With r2SCAN, we obtain for Co2BeSi [Fm-3m] a bulk modulus K of 242 GPa.
Calculations on CsNaCd₃S₄ [R3m] with r2SCAN yield a net spin moment of 0.00 Bohr magnetons per atom.
Calculations on MnNbO₄ [I-4m2] with r2SCAN yield a crystallographic density Dx of 5.04 g/cm³ and an E_coh of 5.84 eV atom⁻¹. As measured, MnNbO4 (rutile, P42/mnm) has a density of 5.02 g/cm³ (293 K, pycnometry).
Calculations on BeMnCl4 [I-4] (double counting: following, kelvin: 600) with PBEsol+DMFT at 600 K yield a DMFT average long-lived local moment per Mn atom of 4.9 Bohr magnetons.
With r2SCAN, we obtain for Hf₃Ti₂Si₃ [P6₃/mcm] an atomic volume of 16.9 A^3/atom.
Calculations on Hf₃O₄NCl [P-3m1] with PBE yield a calculated minimum direct band gap of 3.29 eV.
Calculations on Rb₃Ba₂BiI₄ [P2/m] with r2SCAN yield a heat of formation of -1.65 eV atom⁻¹.
Calculations on Ba₆Tm₂S₉ [P-31c] with r2SCAN yield an atomic volume of 28.9 A^3/atom.
With HSE06, we obtain for Li₄PbO₄ [C2] a calculated E_gap of 3.02 eV.
Calculations on V₂PO₄F [Cc] with r2SCAN yield an atomic volume of 12.0 A^3/atom.
With HSE06, we obtain for ordered HoOBr₀.₆Cl₀.₄ [R-3m] (remark: 4f levels left out) a calculated minimum direct band gap of 5.30 eV.
With r²SCANh, we obtain for BeCrF₄ [C2/c] a maximum local magnetic moment of 3.06 Bohr magnetons, a saturation magnetic polarisation Js of 0.57 T and a FM stabilisation energy against the most favourable competing order of 0.0 meV per magnetic atom.
With DD-r²SCANH with spin-orbit coupling, we obtain for palmierite-type Ba3Nb2O8 [R-3m] a DD-r²SCANH Eg(min. direct) − Eg(fundamental) of 0.09 eV.
Calculations on Ru₄OsIr₃ [Cmmm] with PBE yield a crystallographic density Dx of 17.23 g/cm³, an E_hull (compound itself excluded from the hull) of 40 meV atom⁻¹, an E_coh of 7.18 eV atom⁻¹ and a DOS at EF of 0.89 per eV per atom.
With r²SCAN+rVV10, we obtain for AcRhSi [P4/nmm] an atomic volume of 24.4 A^3/atom.
Calculations on RbC8I [Pm] with rev-vdW-DF2 yield a heat of formation of -0.25 eV atom⁻¹.